Relaxed structures from a DFT study of these cases:
- a 2-atom Mg cluster on bare TiC(100)
- a single Mg adatom on bare TiC(100)
- a 3-atom Mg cluster on bare TiC(100)
- a 4-atom Mg cluster on bare TiC(100)
- a 5-atom Mg cluster on bare TiC(100)
- a 6-atom Mg cluster on bare TiC(100)

They can include metastable forms and reference structures, such as a clean host or a free molecule. Learned potentials proposed many of the starting structures, and made any amorphous part.

A slab (C52Mg4Ti52), relaxed in RPBE with the first 52 atoms held:
108
Lattice="11.0156 0 0 0 11.0156 0 0 0 25" pbc="T T F"
C 0 0 2
Ti 2.118 0.424 2
C 4.237 0.847 2
Ti 6.355 1.271 2
C 8.474 1.695 2
Ti 10.592 2.118 2
C 1.695 2.542 2
Ti 3.813 2.966 2
C 5.932 3.389 2
Ti 8.05 3.813 2
C 10.168 4.237 2
Ti 1.271 4.66 2
C 3.389 5.084 2
Ti 5.508 5.508 2
C 7.626 5.932 2
Ti 9.745 6.355 2
C 0.847 6.779 2
Ti 2.966 7.202 2
C 5.084 7.626 2
Ti 7.202 8.05 2
C 9.321 8.474 2
Ti 0.424 8.897 2
C 2.542 9.321 2
Ti 4.66 9.745 2
C 6.779 10.168 2
Ti 8.897 10.592 2
Ti 0 0 4.16
C 2.118 0.424 4.16
Ti 4.237 0.847 4.16
C 6.355 1.271 4.16
Ti 8.474 1.695 4.16
C 10.592 2.118 4.16
Ti 1.695 2.542 4.16
C 3.813 2.966 4.16
Ti 5.932 3.389 4.16
C 8.05 3.813 4.16
Ti 10.168 4.237 4.16
C 1.271 4.66 4.16
Ti 3.389 5.084 4.16
C 5.508 5.508 4.16
Ti 7.626 5.932 4.16
C 9.745 6.355 4.16
Ti 0.847 6.779 4.16
C 2.966 7.202 4.16
Ti 5.084 7.626 4.16
C 7.202 8.05 4.16
Ti 9.321 8.474 4.16
C 0.424 8.897 4.16
Ti 2.542 9.321 4.16
C 4.66 9.745 4.16
Ti 6.779 10.168 4.16
C 8.897 10.592 4.16
Ti 2.116 0.421 6.318
Ti 6.356 1.271 6.331
Ti 10.594 2.121 6.319
Ti 3.808 2.97 6.316
Ti 8.052 3.817 6.313
Ti 1.269 4.664 6.32
Ti 5.506 5.513 6.32
Ti 9.745 6.352 6.322
C 0.847 6.779 6.348
Ti 2.965 7.206 6.322
Ti 7.204 8.045 6.32
Ti 0.425 8.894 6.32
Ti 4.659 9.741 6.312
Ti 8.903 10.588 6.316
C 4.238 0.848 6.359
C 8.472 1.694 6.359
C 1.696 2.546 6.351
C 5.932 3.389 6.359
C 10.164 4.238 6.355
C 3.387 5.082 6.353
C 7.628 5.928 6.353
C 5.082 7.629 6.353
C 9.323 8.476 6.353
C 2.546 9.32 6.354
C 6.779 10.169 6.359
C 11.014 11.012 6.351
Ti 4.206 0.837 8.436
Ti 8.506 1.705 8.437
Ti 1.679 2.546 8.444
Ti 5.929 3.425 8.437
Ti 3.379 5.103 8.447
Ti 0.847 6.779 8.449
Ti 9.331 8.454 8.447
Ti 6.781 10.134 8.436
Ti 0.016 11.012 8.444
Ti 10.176 4.243 8.456
Ti 7.629 5.938 8.455
Ti 5.081 7.62 8.453
Ti 2.534 9.314 8.455
C 2.105 0.42 8.562
C 10.606 2.122 8.562
C 3.786 2.986 8.649
C 1.261 4.668 8.577
C 5.503 5.525 8.565
C 9.748 6.358 8.575
C 2.962 7.2 8.575
C 7.207 8.034 8.566
C 0.433 8.89 8.576
C 8.924 10.572 8.649
C 6.355 1.271 8.662
C 8.053 3.817 8.671
C 4.657 9.74 8.668
Mg 4.335 2.619 10.793
Mg 8.374 10.937 10.793
Mg 7.337 2.743 10.871
Mg 5.354 10.787 10.877

A slab (C52Mg4Ti52), relaxed in PBEsol with the first 52 atoms held:
108
Lattice="11.0156 0 0 0 11.0156 0 0 0 25" pbc="T T F"
C 0 0 2
Ti 2.118 0.424 2
C 4.237 0.847 2
Ti 6.355 1.271 2
C 8.474 1.695 2
Ti 10.592 2.118 2
C 1.695 2.542 2
Ti 3.813 2.966 2
C 5.932 3.389 2
Ti 8.05 3.813 2
C 10.168 4.237 2
Ti 1.271 4.66 2
C 3.389 5.084 2
Ti 5.508 5.508 2
C 7.626 5.932 2
Ti 9.745 6.355 2
C 0.847 6.779 2
Ti 2.966 7.202 2
C 5.084 7.626 2
Ti 7.202 8.05 2
C 9.321 8.474 2
Ti 0.424 8.897 2
C 2.542 9.321 2
Ti 4.66 9.745 2
C 6.779 10.168 2
Ti 8.897 10.592 2
Ti 0 0 4.16
C 2.118 0.424 4.16
Ti 4.237 0.847 4.16
C 6.355 1.271 4.16
Ti 8.474 1.695 4.16
C 10.592 2.118 4.16
Ti 1.695 2.542 4.16
C 3.813 2.966 4.16
Ti 5.932 3.389 4.16
C 8.05 3.813 4.16
Ti 10.168 4.237 4.16
C 1.271 4.66 4.16
Ti 3.389 5.084 4.16
C 5.508 5.508 4.16
Ti 7.626 5.932 4.16
C 9.745 6.355 4.16
Ti 0.847 6.779 4.16
C 2.966 7.202 4.16
Ti 5.084 7.626 4.16
C 7.202 8.05 4.16
Ti 9.321 8.474 4.16
C 0.424 8.897 4.16
Ti 2.542 9.321 4.16
C 4.66 9.745 4.16
Ti 6.779 10.168 4.16
C 8.897 10.592 4.16
Ti 2.119 0.421 6.271
C 4.237 0.848 6.308
Ti 6.352 1.266 6.292
C 8.474 1.696 6.301
Ti 10.596 2.121 6.269
C 1.697 2.545 6.298
Ti 3.806 2.967 6.27
C 5.933 3.39 6.3
Ti 8.053 3.819 6.267
C 10.166 4.238 6.301
Ti 1.27 4.664 6.271
C 3.386 5.083 6.295
Ti 5.506 5.516 6.269
C 7.628 5.931 6.3
Ti 9.746 6.354 6.273
C 0.847 6.779 6.293
Ti 2.964 7.206 6.269
C 5.083 7.626 6.294
Ti 7.204 8.047 6.273
C 9.322 8.476 6.299
Ti 0.426 8.894 6.271
C 2.542 9.319 6.294
Ti 4.658 9.741 6.272
C 6.78 10.168 6.308
Ti 8.9 10.585 6.271
C 0 11.013 6.295
Ti 8.506 1.703 8.331
Ti 5.927 3.424 8.329
Ti 3.378 5.108 8.342
Ti 5.076 7.623 8.35
Ti 0.022 11.011 8.341
Ti 4.205 0.821 8.361
Ti 1.681 2.545 8.351
Ti 10.182 4.246 8.355
Ti 7.629 5.945 8.355
Ti 0.848 6.78 8.352
Ti 9.331 8.456 8.351
Ti 2.538 9.312 8.351
Ti 6.765 10.128 8.361
C 2.111 0.415 8.458
C 6.353 1.268 8.538
C 10.608 2.121 8.461
C 3.782 2.992 8.512
C 8.061 3.831 8.54
C 1.262 4.67 8.467
C 5.501 5.524 8.461
C 9.749 6.361 8.466
C 2.963 7.202 8.462
C 7.201 8.038 8.462
C 0.434 8.889 8.465
C 4.652 9.731 8.481
C 8.933 10.57 8.513
Mg 4.292 2.88 10.616
Mg 7.56 3.079 10.632
Mg 8.629 10.991 10.617
Mg 5.88 0.561 10.786

A slab (C52Mg4Ti52), relaxed in RPBE with the first 52 atoms held:
108
Lattice="11.0156 0 0 0 11.0156 0 0 0 25" pbc="T T F"
C 0 0 2
Ti 2.118 0.424 2
C 4.237 0.847 2
Ti 6.355 1.271 2
C 8.474 1.695 2
Ti 10.592 2.118 2
C 1.695 2.542 2
Ti 3.813 2.966 2
C 5.932 3.389 2
Ti 8.05 3.813 2
C 10.168 4.237 2
Ti 1.271 4.66 2
C 3.389 5.084 2
Ti 5.508 5.508 2
C 7.626 5.932 2
Ti 9.745 6.355 2
C 0.847 6.779 2
Ti 2.966 7.202 2
C 5.084 7.626 2
Ti 7.202 8.05 2
C 9.321 8.474 2
Ti 0.424 8.897 2
C 2.542 9.321 2
Ti 4.66 9.745 2
C 6.779 10.168 2
Ti 8.897 10.592 2
Ti 0 0 4.16
C 2.118 0.424 4.16
Ti 4.237 0.847 4.16
C 6.355 1.271 4.16
Ti 8.474 1.695 4.16
C 10.592 2.118 4.16
Ti 1.695 2.542 4.16
C 3.813 2.966 4.16
Ti 5.932 3.389 4.16
C 8.05 3.813 4.16
Ti 10.168 4.237 4.16
C 1.271 4.66 4.16
Ti 3.389 5.084 4.16
C 5.508 5.508 4.16
Ti 7.626 5.932 4.16
C 9.745 6.355 4.16
Ti 0.847 6.779 4.16
C 2.966 7.202 4.16
Ti 5.084 7.626 4.16
C 7.202 8.05 4.16
Ti 9.321 8.474 4.16
C 0.424 8.897 4.16
Ti 2.542 9.321 4.16
C 4.66 9.745 4.16
Ti 6.779 10.168 4.16
C 8.897 10.592 4.16
C 0.001 0 6.349
Ti 2.121 0.418 6.319
C 4.238 0.847 6.348
Ti 6.353 1.268 6.322
Ti 10.593 2.113 6.319
Ti 3.814 2.965 6.323
Ti 8.042 3.811 6.309
Ti 1.279 4.662 6.309
Ti 5.507 5.509 6.323
Ti 9.743 6.36 6.319
Ti 2.968 7.205 6.322
C 5.083 7.627 6.348
Ti 7.2 8.056 6.319
C 9.32 8.474 6.349
Ti 0.424 8.903 6.319
C 2.543 9.323 6.348
Ti 4.66 9.745 6.32
C 6.778 10.166 6.348
Ti 8.897 10.587 6.319
C 8.472 1.698 6.357
C 1.696 2.547 6.359
C 5.937 3.391 6.361
C 10.168 4.237 6.357
C 3.384 5.083 6.361
C 7.625 5.927 6.359
C 0.849 6.775 6.357
Ti 4.239 0.841 8.447
Ti 8.47 1.665 8.438
Ti 1.708 2.516 8.44
Ti 10.168 4.237 8.413
Ti 7.613 5.958 8.44
Ti 0.851 6.809 8.438
Ti 5.082 7.632 8.447
Ti 9.32 8.48 8.449
Ti 2.546 9.324 8.45
Ti 6.775 10.166 8.45
Ti 0.001 11.01 8.449
Ti 5.917 3.384 8.458
Ti 3.404 5.089 8.457
C 2.121 0.423 8.576
C 6.351 1.259 8.576
C 10.595 2.105 8.59
C 3.822 2.958 8.58
C 5.499 5.516 8.58
C 9.742 6.369 8.59
C 2.97 7.215 8.576
C 7.2 8.051 8.576
C 0.426 8.899 8.578
C 4.66 9.745 8.578
C 8.895 10.59 8.578
C 8.034 3.809 8.683
C 1.286 4.664 8.683
Mg 8.567 3.917 10.812
Mg 0.752 4.567 10.812
Mg 8.711 4.023 13.858
Mg 0.58 4.616 13.859

A slab (C52Mg4Ti52), relaxed in PBEsol with the first 52 atoms held:
108
Lattice="11.0156 0 0 0 11.0156 0 0 0 25" pbc="T T F"
C 0 0 2
Ti 2.118 0.424 2
C 4.237 0.847 2
Ti 6.355 1.271 2
C 8.474 1.695 2
Ti 10.592 2.118 2
C 1.695 2.542 2
Ti 3.813 2.966 2
C 5.932 3.389 2
Ti 8.05 3.813 2
C 10.168 4.237 2
Ti 1.271 4.66 2
C 3.389 5.084 2
Ti 5.508 5.508 2
C 7.626 5.932 2
Ti 9.745 6.355 2
C 0.847 6.779 2
Ti 2.966 7.202 2
C 5.084 7.626 2
Ti 7.202 8.05 2
C 9.321 8.474 2
Ti 0.424 8.897 2
C 2.542 9.321 2
Ti 4.66 9.745 2
C 6.779 10.168 2
Ti 8.897 10.592 2
Ti 0 0 4.16
C 2.118 0.424 4.16
Ti 4.237 0.847 4.16
C 6.355 1.271 4.16
Ti 8.474 1.695 4.16
C 10.592 2.118 4.16
Ti 1.695 2.542 4.16
C 3.813 2.966 4.16
Ti 5.932 3.389 4.16
C 8.05 3.813 4.16
Ti 10.168 4.237 4.16
C 1.271 4.66 4.16
Ti 3.389 5.084 4.16
C 5.508 5.508 4.16
Ti 7.626 5.932 4.16
C 9.745 6.355 4.16
Ti 0.847 6.779 4.16
C 2.966 7.202 4.16
Ti 5.084 7.626 4.16
C 7.202 8.05 4.16
Ti 9.321 8.474 4.16
C 0.424 8.897 4.16
Ti 2.542 9.321 4.16
C 4.66 9.745 4.16
Ti 6.779 10.168 4.16
C 8.897 10.592 4.16
C 0 -0.001 6.295
Ti 2.121 0.417 6.271
C 4.238 0.847 6.295
Ti 6.352 1.268 6.274
C 8.472 1.697 6.301
Ti 10.593 2.112 6.271
C 1.696 2.546 6.303
Ti 3.814 2.964 6.274
C 5.935 3.39 6.305
Ti 8.042 3.811 6.264
C 10.168 4.237 6.297
Ti 1.279 4.662 6.264
C 3.385 5.083 6.305
Ti 5.507 5.509 6.274
C 7.625 5.928 6.303
Ti 9.743 6.362 6.271
C 0.849 6.776 6.301
Ti 2.969 7.205 6.274
C 5.083 7.627 6.295
Ti 7.2 8.056 6.271
C 9.321 8.474 6.295
Ti 0.424 8.903 6.271
C 2.543 9.323 6.294
Ti 4.66 9.745 6.272
C 6.778 10.166 6.294
Ti 8.897 10.586 6.271
Ti 8.47 1.665 8.341
Ti 1.707 2.515 8.343
Ti 10.168 4.237 8.312
Ti 7.613 5.959 8.343
Ti 0.851 6.809 8.341
Ti 4.238 0.841 8.351
Ti 5.917 3.384 8.359
Ti 3.404 5.089 8.359
Ti 5.083 7.632 8.351
Ti 9.32 8.479 8.353
Ti 2.545 9.324 8.353
Ti 6.776 10.166 8.353
Ti 0.001 11.01 8.353
C 2.121 0.422 8.464
C 6.351 1.259 8.467
C 10.595 2.104 8.477
C 3.821 2.958 8.47
C 8.033 3.809 8.54
C 1.288 4.664 8.54
C 5.5 5.516 8.47
C 9.742 6.369 8.478
C 2.97 7.214 8.467
C 7.2 8.051 8.464
C 0.426 8.899 8.466
C 4.66 9.745 8.467
C 8.895 10.59 8.466
Mg 8.558 3.916 10.637
Mg 0.761 4.568 10.638
Mg 8.729 4.052 13.627
Mg 0.554 4.638 13.627

A slab (C52Mg5Ti52), relaxed in r2SCAN+rVV10 with the first 52 atoms held:
109
Lattice="11.0156 0 0 0 11.0156 0 0 0 25" pbc="T T F"
C 0 0 2
Ti 2.118 0.424 2
C 4.237 0.847 2
Ti 6.355 1.271 2
C 8.474 1.695 2
Ti 10.592 2.118 2
C 1.695 2.542 2
Ti 3.813 2.966 2
C 5.932 3.389 2
Ti 8.05 3.813 2
C 10.168 4.237 2
Ti 1.271 4.66 2
C 3.389 5.084 2
Ti 5.508 5.508 2
C 7.626 5.932 2
Ti 9.745 6.355 2
C 0.847 6.779 2
Ti 2.966 7.202 2
C 5.084 7.626 2
Ti 7.202 8.05 2
C 9.321 8.474 2
Ti 0.424 8.897 2
C 2.542 9.321 2
Ti 4.66 9.745 2
C 6.779 10.168 2
Ti 8.897 10.592 2
Ti 0 0 4.16
C 2.118 0.424 4.16
Ti 4.237 0.847 4.16
C 6.355 1.271 4.16
Ti 8.474 1.695 4.16
C 10.592 2.118 4.16
Ti 1.695 2.542 4.16
C 3.813 2.966 4.16
Ti 5.932 3.389 4.16
C 8.05 3.813 4.16
Ti 10.168 4.237 4.16
C 1.271 4.66 4.16
Ti 3.389 5.084 4.16
C 5.508 5.508 4.16
Ti 7.626 5.932 4.16
C 9.745 6.355 4.16
Ti 0.847 6.779 4.16
C 2.966 7.202 4.16
Ti 5.084 7.626 4.16
C 7.202 8.05 4.16
Ti 9.321 8.474 4.16
C 0.424 8.897 4.16
Ti 2.542 9.321 4.16
C 4.66 9.745 4.16
Ti 6.779 10.168 4.16
C 8.897 10.592 4.16
C 0 0 6.31
Ti 2.121 0.422 6.283
C 4.239 0.847 6.317
Ti 6.356 1.265 6.288
C 8.475 1.692 6.317
Ti 10.595 2.112 6.286
C 1.699 2.543 6.319
Ti 3.817 2.961 6.292
C 5.939 3.389 6.334
Ti 8.05 3.813 6.301
C 10.172 4.236 6.343
Ti 1.275 4.66 6.301
C 3.388 5.083 6.343
Ti 5.508 5.507 6.306
C 7.627 5.931 6.346
Ti 9.739 6.354 6.301
C 0.844 6.781 6.34
Ti 2.967 7.203 6.297
C 5.077 7.626 6.333
Ti 7.199 8.054 6.292
C 9.316 8.473 6.32
Ti 0.421 8.904 6.284
C 2.542 9.323 6.317
Ti 4.66 9.75 6.289
C 6.777 10.168 6.317
Ti 8.895 10.593 6.283
Ti -0.001 0 8.384
Ti 4.242 0.842 8.393
Ti 8.479 1.662 8.375
Ti 1.705 2.501 8.376
Ti 5.937 3.352 8.396
Ti 10.177 4.192 8.408
Ti 3.4 5.058 8.413
Ti 7.614 5.961 8.415
Ti 0.836 6.825 8.4
Ti 5.083 7.659 8.393
Ti 9.312 8.512 8.376
Ti 2.537 9.353 8.377
Ti 6.776 10.172 8.393
C 2.121 0.424 8.493
C 6.36 1.258 8.502
C 10.601 2.093 8.497
C 3.83 2.948 8.511
C 5.506 5.513 8.541
C 7.189 8.066 8.506
C 0.414 8.926 8.494
C 4.659 9.755 8.505
C 8.895 10.591 8.495
C 8.068 3.765 8.553
C 1.284 4.624 8.553
C 9.73 6.397 8.559
C 2.95 7.252 8.553
Mg 8.183 4.056 10.714
Mg 1.11 4.542 10.705
Mg 5.426 5.396 10.741
Mg 10.013 6.381 10.708
Mg 2.706 6.942 10.696

A slab (C52Mg5Ti52, net moment 1.1 μB), relaxed in r2SCAN+rVV10 with the first 52 atoms held:
109
Lattice="11.0156 0 0 0 11.0156 0 0 0 25" pbc="T T F"
C 0 0 2
Ti 2.118 0.424 2
C 4.237 0.847 2
Ti 6.355 1.271 2
C 8.474 1.695 2
Ti 10.592 2.118 2
C 1.695 2.542 2
Ti 3.813 2.966 2
C 5.932 3.389 2
Ti 8.05 3.813 2
C 10.168 4.237 2
Ti 1.271 4.66 2
C 3.389 5.084 2
Ti 5.508 5.508 2
C 7.626 5.932 2
Ti 9.745 6.355 2
C 0.847 6.779 2
Ti 2.966 7.202 2
C 5.084 7.626 2
Ti 7.202 8.05 2
C 9.321 8.474 2
Ti 0.424 8.897 2
C 2.542 9.321 2
Ti 4.66 9.745 2
C 6.779 10.168 2
Ti 8.897 10.592 2
Ti 0 0 4.16
C 2.118 0.424 4.16
Ti 4.237 0.847 4.16
C 6.355 1.271 4.16
Ti 8.474 1.695 4.16
C 10.592 2.118 4.16
Ti 1.695 2.542 4.16
C 3.813 2.966 4.16
Ti 5.932 3.389 4.16
C 8.05 3.813 4.16
Ti 10.168 4.237 4.16
C 1.271 4.66 4.16
Ti 3.389 5.084 4.16
C 5.508 5.508 4.16
Ti 7.626 5.932 4.16
C 9.745 6.355 4.16
Ti 0.847 6.779 4.16
C 2.966 7.202 4.16
Ti 5.084 7.626 4.16
C 7.202 8.05 4.16
Ti 9.321 8.474 4.16
C 0.424 8.897 4.16
Ti 2.542 9.321 4.16
C 4.66 9.745 4.16
Ti 6.779 10.168 4.16
C 8.897 10.592 4.16
Ti 2.117 0.424 6.286
C 4.234 0.849 6.318
Ti 6.35 1.278 6.296
C 8.473 1.696 6.331
Ti 10.597 2.123 6.287
C 1.695 2.545 6.316
Ti 3.806 2.97 6.288
C 5.934 3.388 6.339
Ti 8.047 3.817 6.29
C 10.165 4.238 6.323
Ti 1.278 4.658 6.285
C 3.388 5.085 6.319
Ti 5.507 5.508 6.299
C 7.625 5.929 6.342
Ti 9.745 6.35 6.292
C 0.851 6.782 6.322
Ti 2.966 7.2 6.29
C 5.09 7.626 6.331
Ti 7.197 8.048 6.288
C 9.317 8.473 6.337
Ti 0.434 8.896 6.287
C 2.538 9.317 6.323
Ti 4.659 9.743 6.288
C 6.779 10.168 6.33
Ti 8.899 10.589 6.303
C 0.002 11.011 6.332
Ti 0.033 0.026 8.392
Ti 4.201 0.85 8.373
Ti 8.501 1.698 8.376
Ti 1.699 2.551 8.39
Ti 5.887 3.401 8.408
Ti 10.197 4.243 8.382
Ti 3.384 5.086 8.394
Ti 7.621 5.928 8.413
Ti 0.861 6.756 8.382
Ti 5.063 7.619 8.398
Ti 9.33 8.443 8.377
Ti 2.56 9.319 8.389
Ti 6.747 10.175 8.383
C 2.123 0.429 8.492
C 10.61 2.125 8.504
C 3.799 2.97 8.499
C 1.273 4.662 8.5
C 5.494 5.505 8.503
C 9.76 6.349 8.499
C 2.976 7.194 8.505
C 4.639 9.742 8.5
C 6.316 1.273 8.551
C 8.067 3.832 8.597
C 7.197 8.033 8.611
C 0.452 8.873 8.574
C 8.905 10.606 8.565
Mg 6.381 0.856 10.699
Mg 7.971 3.331 10.704
Mg 7.513 8.743 10.691
Mg 0 9.013 10.678
Mg 9.155 0.175 10.787

A slab (C52Mg5Ti52), relaxed in r2SCAN+rVV10 with the first 52 atoms held:
109
Lattice="11.0156 0 0 0 11.0156 0 0 0 25" pbc="T T F"
C 0 0 2
Ti 2.118 0.424 2
C 4.237 0.847 2
Ti 6.355 1.271 2
C 8.474 1.695 2
Ti 10.592 2.118 2
C 1.695 2.542 2
Ti 3.813 2.966 2
C 5.932 3.389 2
Ti 8.05 3.813 2
C 10.168 4.237 2
Ti 1.271 4.66 2
C 3.389 5.084 2
Ti 5.508 5.508 2
C 7.626 5.932 2
Ti 9.745 6.355 2
C 0.847 6.779 2
Ti 2.966 7.202 2
C 5.084 7.626 2
Ti 7.202 8.05 2
C 9.321 8.474 2
Ti 0.424 8.897 2
C 2.542 9.321 2
Ti 4.66 9.745 2
C 6.779 10.168 2
Ti 8.897 10.592 2
Ti 0 0 4.16
C 2.118 0.424 4.16
Ti 4.237 0.847 4.16
C 6.355 1.271 4.16
Ti 8.474 1.695 4.16
C 10.592 2.118 4.16
Ti 1.695 2.542 4.16
C 3.813 2.966 4.16
Ti 5.932 3.389 4.16
C 8.05 3.813 4.16
Ti 10.168 4.237 4.16
C 1.271 4.66 4.16
Ti 3.389 5.084 4.16
C 5.508 5.508 4.16
Ti 7.626 5.932 4.16
C 9.745 6.355 4.16
Ti 0.847 6.779 4.16
C 2.966 7.202 4.16
Ti 5.084 7.626 4.16
C 7.202 8.05 4.16
Ti 9.321 8.474 4.16
C 0.424 8.897 4.16
Ti 2.542 9.321 4.16
C 4.66 9.745 4.16
Ti 6.779 10.168 4.16
C 8.897 10.592 4.16
C 11.013 -0.001 6.334
Ti 2.124 0.426 6.289
C 4.24 0.85 6.327
Ti 6.343 1.278 6.282
C 8.474 1.692 6.334
Ti 10.599 2.131 6.282
C 1.69 2.545 6.33
Ti 3.815 2.97 6.293
C 5.929 3.385 6.33
Ti 8.047 3.819 6.289
C 10.171 4.234 6.327
Ti 1.275 4.659 6.293
C 3.389 5.084 6.323
Ti 5.504 5.509 6.293
C 7.623 5.935 6.327
Ti 9.747 6.35 6.289
C 0.85 6.783 6.33
Ti 2.964 7.199 6.293
C 5.089 7.624 6.33
Ti 7.196 8.038 6.282
C 9.32 8.476 6.334
Ti 0.436 8.89 6.282
C 2.539 9.318 6.327
Ti 4.655 9.742 6.289
C 6.781 10.169 6.334
Ti 8.897 10.592 6.282
Ti 0.028 0.006 8.363
Ti 4.216 0.849 8.393
Ti 8.467 1.723 8.363
Ti 1.718 2.554 8.396
Ti 5.92 3.413 8.396
Ti 10.17 4.258 8.393
Ti 3.389 5.084 8.397
Ti 7.624 5.911 8.393
Ti 0.859 6.756 8.396
Ti 5.061 7.614 8.396
Ti 9.327 8.445 8.363
Ti 2.563 9.319 8.393
Ti 6.75 10.162 8.363
C 2.132 0.428 8.503
C 3.804 2.971 8.51
C 8.046 3.827 8.503
C 1.276 4.669 8.51
C 5.502 5.499 8.51
C 9.749 6.341 8.503
C 2.975 7.197 8.51
C 4.647 9.741 8.503
C 6.338 1.283 8.584
C 10.604 2.135 8.584
C 7.19 8.033 8.584
C 0.441 8.885 8.584
C 8.897 10.592 8.612
Mg 6.851 0.942 10.641
Mg 10.265 1.624 10.642
Mg 7.531 8.548 10.641
Mg 10.942 9.224 10.641
Mg 8.898 10.594 12.101

A slab (C52Mg5Ti52), relaxed in r2SCAN+rVV10 with the first 52 atoms held:
109
Lattice="11.0156 0 0 0 11.0156 0 0 0 25" pbc="T T F"
C 0 0 2
Ti 2.118 0.424 2
C 4.237 0.847 2
Ti 6.355 1.271 2
C 8.474 1.695 2
Ti 10.592 2.118 2
C 1.695 2.542 2
Ti 3.813 2.966 2
C 5.932 3.389 2
Ti 8.05 3.813 2
C 10.168 4.237 2
Ti 1.271 4.66 2
C 3.389 5.084 2
Ti 5.508 5.508 2
C 7.626 5.932 2
Ti 9.745 6.355 2
C 0.847 6.779 2
Ti 2.966 7.202 2
C 5.084 7.626 2
Ti 7.202 8.05 2
C 9.321 8.474 2
Ti 0.424 8.897 2
C 2.542 9.321 2
Ti 4.66 9.745 2
C 6.779 10.168 2
Ti 8.897 10.592 2
Ti 0 0 4.16
C 2.118 0.424 4.16
Ti 4.237 0.847 4.16
C 6.355 1.271 4.16
Ti 8.474 1.695 4.16
C 10.592 2.118 4.16
Ti 1.695 2.542 4.16
C 3.813 2.966 4.16
Ti 5.932 3.389 4.16
C 8.05 3.813 4.16
Ti 10.168 4.237 4.16
C 1.271 4.66 4.16
Ti 3.389 5.084 4.16
C 5.508 5.508 4.16
Ti 7.626 5.932 4.16
C 9.745 6.355 4.16
Ti 0.847 6.779 4.16
C 2.966 7.202 4.16
Ti 5.084 7.626 4.16
C 7.202 8.05 4.16
Ti 9.321 8.474 4.16
C 0.424 8.897 4.16
Ti 2.542 9.321 4.16
C 4.66 9.745 4.16
Ti 6.779 10.168 4.16
C 8.897 10.592 4.16
Ti 2.122 0.422 6.292
C 4.237 0.847 6.323
Ti 6.351 1.272 6.292
C 8.471 1.698 6.327
Ti 10.594 2.114 6.29
C 1.697 2.546 6.329
Ti 3.812 2.962 6.292
C 5.936 3.387 6.329
Ti 8.044 3.801 6.283
C 10.168 4.239 6.336
Ti 1.283 4.654 6.283
C 3.386 5.081 6.327
Ti 5.504 5.506 6.29
C 7.628 5.932 6.336
Ti 9.745 6.355 6.288
C 0.846 6.778 6.335
Ti 2.97 7.205 6.289
C 5.087 7.629 6.328
Ti 7.19 8.056 6.283
C 9.322 8.472 6.335
Ti 0.43 8.909 6.283
C 2.538 9.324 6.329
Ti 4.662 9.748 6.292
C 6.776 10.164 6.329
Ti 8.895 10.596 6.289
C 0.003 11.013 6.328
Ti 0.002 0.022 8.392
Ti 4.237 0.847 8.396
Ti 8.471 1.672 8.392
Ti 1.707 2.518 8.394
Ti 5.907 3.377 8.394
Ti 10.174 4.211 8.369
Ti 3.412 5.082 8.392
Ti 7.6 5.926 8.368
Ti 0.874 6.785 8.367
Ti 5.062 7.628 8.392
Ti 9.315 8.5 8.367
Ti 2.566 9.333 8.395
Ti 6.766 10.192 8.394
C 2.124 0.433 8.51
C 6.349 1.261 8.51
C 10.596 2.105 8.505
C 3.823 2.96 8.51
C 5.494 5.503 8.505
C 2.98 7.207 8.505
C 4.651 9.75 8.51
C 8.893 10.606 8.505
C 8.037 3.794 8.58
C 1.29 4.647 8.58
C 9.745 6.356 8.597
C 7.184 8.063 8.58
C 0.437 8.916 8.581
Mg 8.337 4.251 10.643
Mg 0.831 4.959 10.643
Mg 7.653 7.762 10.643
Mg 0.124 8.445 10.642
Mg 9.74 6.346 11.956
